Simulation summary

1. SiH3 adlayer on the Co/Si-terminated CoSi2(110) surface, 1.21 nm² surface supercell: RPBE//rev-vdW-DF2 (remark: not checked against measurements) average formation energy per adsorbed species at 6.6 per square nanometre, relative to SiH4 and H2 in the gas phase -0.15 eV, average formation energy per adsorbed species at 7.4 per square nanometre, relative to SiH4 and H2 in the gas phase 0.06 eV, average formation energy per adsorbed species at 8.2 per square nanometre, relative to SiH4 and H2 in the gas phase 0.21 eV, average formation energy per adsorbed species at 9.9 per square nanometre, relative to SiH4 and H2 in the gas phase 0.58 eV
2. electron-induced heterolytic cleavage IrClBr3 → IrBr3⁺ + Cl⁻ in the gas phase: r2SCAN-D4//ωB97X-D3(BJ) (remark: not checked against measurements; a ground state's spin is unsure) thermochemical threshold at 0 K 7.70 eV
3. gaseous SnMe(NMe2)3⁻, doublet, anion of: tris(dimethylamido)(methyl)tin: ωB97X-D3(BJ) Hirshfeld charge q(Sn) 0.40 e, charge on the methyl ligand from Hirshfeld population analysis -0.23 e, algebraically smallest sum of Hirshfeld atomic charges over one N(CH₃)₂ ligand -0.42 e, highest sum of Hirshfeld atomic charges within one dimethylamido ligand -0.36 e, Hirshfeld spin population on the Sn atom 0.48, spin population on the CH₃ ligand from Hirshfeld analysis 0.04
4. gas-phase dissociation SnHMe3 → SnMe3 + H: B2GP-PLYP-D3(BJ)//ωB97X-D3(BJ) (remark: not checked against measurements) bond cleavage energy at 0 K 3.16 eV
5. Mn at the coincidence interface of Ir(111) with O-terminated α-quartz SiO2(0001), most stable site, one solute atom per 0.83 nm², matched at 13:4 surface cells, rotated by 13.9°, SiO2 strained by -0.4% and -0.4%: r²SCAN (remark: an idealized interface, with no sites tried inside the SiO2; the partner has distorted; a lower, rearranged form isn't counted) minimum Mn-O distance from the solute 1.88 angstrom, minimum Mn-Ir distance from the solute 2.46 angstrom, Bader charge on the Mn solute atom 1.45 e, Hirshfeld magnetic moment on the Mn solute atom 3.59 μB, Voronoi polyhedral volume of the Mn solute atom 11.7 Å³
6. clean Ir(111) surface, surface Ir atom (bonded to 9 Ir, and to Cl of the adsorbate; 0.1 Å above the adsorbate-free surface's top heavy atom; one of 2 alike) beside intact adsorbed ZrCl4, θ = 0.98 nm⁻²: r2SCAN ΔSCF on r2SCAN+rVV10 geometries (remark: its lab check passed, but had no case like this) Ir 4f7/2 core-level binding energy (CLBE, Fermi-level reference, aligned to one measured peak) 60.57 eV, Ir 4f7/2 CLS relative to the substrate component -0.24 eV, Ir 4f7/2 XPS shift due to initial-state effects, measured from the substrate's own peak -0.27 eV, relaxation contribution to the Ir 4f7/2 chemical shift with respect to the substrate peak 0.03 eV
7. low-density non-crystalline InGaZnO4 (mass density 5.53 g/cm³), In atom (bonded to 5 O; to 6 O without the defect; 2.30 Å from the defect) at an O vacancy (charge 0; the missing O was bonded to 3 In; nearest metals In at 1.8 Å, In at 2.3 Å, In at 2.3 Å, Ga at 3.6 Å and Zn at 3.6 Å): r²SCAN (remark: such values missed their lab check, which had only other elements; a learned potential made the glass) ¹¹⁵In C_Q -239 MHz, EFG asymmetry parameter η 0.45
8. Pd2Mg (space group Pnma), r²SCAN geometry, b < a < c setting: GGA-PBEsol ballistic-limit conductance per cross-sectional area, current crossing the (001) plane 0.426 ×10¹⁵ S/m², ballistic-limit conductance per cross-sectional area, current crossing the (100) plane 0.460 ×10¹⁵ S/m², ballistic-limit conductance per cross-sectional area, current crossing the (010) plane 0.288 ×10¹⁵ S/m², ballistic-limit conductance per cross-sectional area, current crossing the (110) plane 0.370 ×10¹⁵ S/m², ballistic-limit conductance per cross-sectional area, current crossing the (101) plane 0.464 ×10¹⁵ S/m², ballistic-limit conductance per cross-sectional area, current crossing the (011) plane 0.326 ×10¹⁵ S/m²
9. SiCl3N(CH3)2* → SiCl2N(CH3)2* + Cl* step on the Si-terminated IrSi(011) slab (axes b < a < c): rev-vdW-DF2 (remark: this method missed its lab check) activation energy from the adsorbed reactant 0.34 eV, apparent activation energy relative to the gas-phase reactant -0.73 eV
10. gas-phase ligand exchange Ta((CH3)3CN)(N(CH3)2)3 + Si2H6 → TaH((CH3)3CN)(N(CH3)2)2 + CH3N(CH3)SiH2SiH3: ωB97X-D3(BJ) first reactant's reacting Ta–N bond length 2.00 angstrom, Ta–N Mayer bond order in the first reactant (reacting bond) 1.06, Hirshfeld atomic charge on tantalum in reactant 1 0.67 e, Si–H bond length (reacting bond, second reactant) 1.49 angstrom, MBO(Si–H) for the reacting bond in the second reactant 0.95, q_Hirshfeld(Si) at the reaction site in reactant 2 0.2 e
11. β-Ga2O3 (space group C2/m), O self-interstitial adjacent to the O self-interstitial, charge +1, spin 1/2, about C1 symmetry, nucleus: O with 1 O at 1.31 Å and 2 Ga at 2.03 to 2.08 Å, 1.31 Å from the atom with the most spin: HSE (remark: this charge is never the stable one) oxygen-17 hyperfine interaction tensor eigenvalue closest to zero 28.4 MHz, ¹⁷O principal hyperfine coupling constant (middle by magnitude) 32.7 MHz, largest-magnitude principal value of the ¹⁷O hyperfine tensor -189 MHz, core contribution to the ¹⁷O Fermi contact term 59.9 MHz
12. gaseous ZnMe(vinyl), name: methyl(vinyl)zinc: binary-encounter-Bethe (BEB) theory on Hartree-Fock orbitals with an ωB97M-V threshold (remark: not checked against measurements) electron-impact total ionization cross section (TICS) at 70 eV 10.7 Å², electron-impact total ionization cross section (TICS) at 100 eV 10.5 Å², electron-impact total ionization cross section (TICS) at 200 eV 8.56 Å², electron-impact total ionization cross section (TICS) at 500 eV 5.30 Å², electron-impact total ionization cross section (TICS) at 1000 eV 3.33 Å²
13. Ti5Si3 (space group P63/mcm), Au-on-Si substitution, chemical potentials bounded by the elemental phases or spontaneous vacancy formation, competing compounds not considered: RPBE on r2SCAN geometries (remark: not checked against measurements) heat of solution of bulk gold at the Ti-rich limit -0.45 eV, heat of solution of bulk gold at the Si-rich limit 1.55 eV
14. the reaction [CH3][N]1[Si]2[N]([CH3])[C]12[CH3]* → cyclo[C(CH3)N(CH3)SiN(CH3)]* on Ru(10-11): harmonic transition-state theory on rev-vdW-DF2 (remark: this method missed its lab check on barriers; the barrier may be far too high, as the path may not begin at the reactant's lowest pose; further bonds break past the saddle) lg(k_rev/s⁻¹) at 300 °C 8.4
15. YCI (space group C2/m), r²SCAN geometry, b < a < c setting: HSE06 + Boltzmann transport with a constant relaxation time (remark: the same calculation in r2SCAN missed its lab check on Hall coefficients for a constant mean free path; without dispersion, so weakly bound layers or chains may lie too far apart; so anisotropic that a polycrystal's value can lie far from the mean; numerically unsure, as it hardly conducts in one direction) orientation-averaged normal Hall coefficient at 295 K (low field, negative for n-type conduction) 17.6 ×10⁻¹⁰ m³/C
16. L21 InPt2Sc: r²SCAN (remark: the lattice has imaginary phonons at 295 K in one or more functionals) unit-cell edge length a 6.548 angstrom
17. an O vacancy in amorphous In-Ga-Zn oxide (In:Ga:Zn = 1:1:4), 156-atom sample no. 1, Fermi level at the conduction band minimum, against ½O2: HISS (remark: a learned potential made the glass; not checked against measurements) E_f + E_m (lowest formation energy, long-range migration barrier), q = +2 5.00 eV
18. wurtzite-type CoO(0001) surface with a bridging OH coverage of 5.7 nm⁻² (model of the native oxide of Co), H2O adsorbed on a full inhibitor layer of acetic acid (bound by AcOH + OH* → C2H3O2* + H2O; 5.7 per nm²), 1.40 nm² surface unit cell: optB88-vdW//r2SCAN+rVV10 (remark: r2SCAN+rVV10 missed its lab check on layers' densities and losses; this method nearly closes the oxide's gap) molecular adsorption energy (negative if bound) -0.62 eV
19. AlMe2Cl adsorbed on hydroxylated α-Al2O3(0001), with 5.1 terminal OH and 5.1 bridging OH per nm², molecular adsorption, coverage 0.73 nm⁻²: r2SCAN+rVV10 (remark: not checked against measurements; counts from the monomer, though the vapour can be largely dimers) adsorption energy E_ads (negative = exothermic) -1.89 eV
20. the gas-phase dissociation AlMe2I → AlMeI + CH3: B2GP-PLYP-D3(BJ)//ωB97X-D3(BJ) (remark: not checked against measurements) bond cleavage energy at 0 K 3.40 eV
21. gas-phase dissociative ionization e⁻ + RhCp(C2H4) → RhCp + C2H4⁺ + 2 e⁻: ωB97M-V//ωB97X-D3(BJ) (remark: not checked against measurements) thermochemical threshold at 0 K 11.89 eV
22. amorphous In-Zn oxide (In:Zn = 1:3), In atom (bonded to 5 O; to 6 O without the defect; 2.53 Å from the defect) at an O vacancy holding one H (charge +1; as H on metal; the missing O was bonded to 2 In and 2 Zn; nearest metals In at 2.1 Å, Zn at 2.2 Å, In at 2.5 Å, Zn at 2.7 Å and Zn at 2.7 Å): HSE06 on r2SCAN geometries (remark: such values missed their lab check, which had only other elements; a learned potential made the glass) ¹¹⁵In C_Q 146 MHz
23. bare Cu2O(111), ordered monolayer of the phosphonic acid C7H9O3P (R-PO(OH)2 → RPO3H* + H*, R = benzyl, H* on a surface anion), 3.23 molecules per nm², 1 per cell: rev-vdW-DF2 (remark: not checked against measurements; a non-stoichiometric surface may be more stable; includes a rearrangement of the surface) reaction energy per molecule relative to the uncoated surface and gas-phase molecules (negative = favorable) -2.57 eV, reaction energy per unit area relative to the uncoated surface and gas-phase molecules (negative = favorable) -8.3 eV/nm²
24. SiH2(NHtBu)2 adsorbed on bare Ge(100), with buckled dimers (p(2×2)), coverage 0.39 per nm², intact: r2SCAN+rVV10 shortest N-Ge bond length between adsorbate and surface 2.18 angstrom, largest change in silicon-nitrogen bond length on adsorption 0.110 angstrom, largest change in carbon-nitrogen bond length on adsorption 0.066 angstrom, largest change in silicon-hydrogen bond length on adsorption -0.016 angstrom